Computed values

PBE+D4 run on β-silicon nitride (remark: doubtful: it includes the strain energy of another functional's geometry) finished: total energy with respect to the P31c structure = -5.40 meV atom⁻¹
SevenNet-0 (machine-learned potential) run on SrCaTi2O6 [I4mm] finished: atomic volume = 12.3 Å^3/atom
r²SCAN+rVV10 run on MoO3 (molybdenum trioxide), atomically thin sheet finished: electron affinity = 6.69 eV
GGA-PBEsol run on ZrNbRu2Si2 [Pm], at 4 GPa finished: atomic volume = 14.8 Å^3/atom
r²SCAN+D3(BJ) run on SnMoS4 [P-6m2] finished: formation enthalpy = -0.57 eV per atom
LAK run on Lu2GaAlO6 [Cm] finished: CBM effective mass = 0.39 m_e
PET-OMat-S (machine-learned potential) run on Y4CdAs4S [R3m], +1% [0001] uniaxial strain finished: strain-induced change in total energy = 0.353 meV atom⁻¹, uniaxial tensile stress (negative in compression) = 0.354 GPa
MACE-MPA-0 (machine-learned potential) run on La2CuIn [P4/mmm] finished: atomic volume = 27.5 Å^3/atom
GGA-PBEsol run on BaSr3Al2Nb2O12 [I4mm] finished: atomic volume = 12.1 Å^3/atom
GGA-PBE run on BaSc2TiO6 [R32] finished: unit-cell edge length a = 5.669 Å, cell parameter along the c axis = 14.69 Å, mass per unit volume = 4.522 g/cm^3, average nearest-neighbor distance = 1.993 Å
GGA-PBE run on Mo4IrPt3 [Pmm2] finished: near-Fermi-level density of states (DOS, window half-width ≈ 0.2 eV) = 0.585 states/eV per atom
DFT-LDA run on HfZr2SnO8 [Amm2] finished: CBM effective mass = 0.54 m_e
GGA-PBEsol run on NbWMo2 [Fm-3m] (remark: without LO-TO splitting) finished: ω_max(Γ) = 251 1/cm
GFN1-xTB (tight binding) run on SnSi13 [R3] finished: hole effective mass (harmonic mean over directions) = 0.281 m_e, shear modulus (VRH average) = 44.36 GPa, E_VRH = 113.4 GPa, single-crystal elastic constant C11 = 150.7 GPa, single-crystal elastic constant C12 = 55.65 GPa
GGA-PBE run on Ba2ZnBiSb [Ima2], +2.4% biaxial strain in the (100) plane, other dimensions held finished: CBM effective mass = 0.68 m_e
vdW-DF-C09 run on In2GaAlS6 [P-6m2] finished: atomic volume = 21.2 Å^3/atom
rev-vdW-DF2 run on clausthalite (lead selenide), +1% [110] uniaxial strain finished: strain-induced change in total energy = 0.469 meV atom⁻¹, uniaxial tensile stress (negative in compression) = 0.535 GPa
HSE03 run on Zr3Se5S, atomically thin sheet, lattice fixed to that of Sn3Se5S finished: ionization energy = 6.27 eV
MACE-MPA-0 (machine-learned potential) run on CdZn6O7 [Imm2], +1.6% biaxial strain parallel to (010) finished: strain-induced change in total energy = 3.818 meV atom⁻¹, avg. in-plane stress (+ = tension) = 2.945 GPa
B3PW91 run on wurtzite InN [P63mc] finished: calculated direct band gap = 1.089 eV [experiment: band gap 0.7 eV (wurtzite, 298 K, approximate)]
DFT-LDA run on Ge5Si2C [P3m1], -1% biaxial strain in the (0001) plane finished: atomic volume = 18.6 Å^3/atom
rVV10 run on trigonal GST-147, -1.2% biaxial strain parallel to (0001) finished: atomic volume = 32.7 Å^3/atom
MEAM (force field) run on Fe3Ni2 [C2/m], -0.75% [001] uniaxial strain finished: strain-induced change in total energy = 0.587 meV atom⁻¹, uniaxial tensile stress (negative in compression) = -2.128 GPa
MACE-MPA-0+D3(BJ) (machine-learned potential) run on SrAl2ZrO6 [I-42m] finished: atomic volume = 10.2 Å^3/atom
r²SCAN run on ScLuAl2S6 [P21/c] finished: CBM effective mass = 1.34 m_e
MACE-MPA-0 (machine-learned potential) run on BaMnSb2 [I4/mmm], -0.75% [001] uniaxial strain finished: strain-induced change in total energy = 0.256 meV atom⁻¹, uniaxial tensile stress (negative in compression) = -0.345 GPa
GGA-PBEsol run on MgSnN2 [P3m1], at 20 GPa finished: unit-cell edge length a = 3.298 Å, cell parameter along the c axis = 5.261 Å, mass per unit volume = 5.729 g/cm^3, average nearest-neighbor distance = 1.974 Å, distance from magnesium to the closest atom in its first coordination shell = 1.974 Å, first-shell Mg bond distance (max.) = 2.013 Å
GGA-PBE run on ZrTiO4 [Cmmm], +0.8% biaxial strain in the (100) plane finished: strain-induced change in total energy = 2.069 meV atom⁻¹, avg. in-plane stress (+ = tension) = 3.770 GPa
PET-OMAD-S (machine-learned potential) run on Cd7S5Se2 [I-4m2] finished: single-crystal elastic constant C44 = 22.75 GPa, Poisson's ratio (Voigt–Reuss–Hill average) = 0.375, longitudinal sound velocity v_l (polycrystalline) = 3.913 km/s, shear sound speed (polycrystalline) = 1.750 km/s, Debye temperature from elastic constants = 199.3 K
r²SCAN run on Mn2Sb3V3O14 [R-3m] finished: maximum local spin moment = 4.490 Bohr magnetons
PBE0@PBE run on WMoO6 [P4cc], -0.75% biaxial strain parallel to (001) finished: calculated bandgap energy = 3.18 eV
GGA-PBEsol run on Mn3Co3GaGe [P4mm] finished: near-Fermi-level density of states (DOS, window half-width ≈ 0.2 eV) = 0.886 states/eV per atom, electron spin polarization in an energy window around E_F = 5.52 %, maximum local spin moment = 2.234 Bohr magnetons